Simulation summary

crystal, system, method, electron affinity (EA) [eV]
gamma-TaON(110) slab, "top layer O, then N, from the bulk band edges", HSE06, 3.94